Calculated properties

Calculations on α-AgAlO$_2$ with PBEsol, with HSE06's band energies yield a share of electron resistivity from LA and TA phonon scattering (nearest 5%) of 20 %, an electron momentum relaxation time of 41 fs, a μ$_e$ (best axis, full e–ph matrix elements) of 240 cm² V⁻¹ s⁻¹, an absolute value of the Seebeck coefficient S at n = 10¹⁸ cm⁻³ (n-type, same model) of 390 μV/K, a conduction-band density-of-states mass from the HSE06 band structure of 0.65 m0 and an in-plane (basal) mobility of electrons in a uniaxial crystal of 81 cm² V⁻¹ s⁻¹.

Calculations on TbBiSe3 (R3m) with PBEsol, with HSE06's band energies yield a share of electron resistivity from LA and TA phonon scattering (nearest 5%) of 10 %, an electron momentum relaxation time of 20 fs, a μ$_e$ (best axis, full e–ph matrix elements) of 130 cm² V⁻¹ s⁻¹, an absolute value of the Seebeck coefficient S at n = 10¹⁸ cm⁻³ (n-type, same model) of 350 μV/K, a conduction-band density-of-states mass from the HSE06 band structure of 0.38 m0 and an in-plane (basal) mobility of electrons in a uniaxial crystal of 130 cm² V⁻¹ s⁻¹.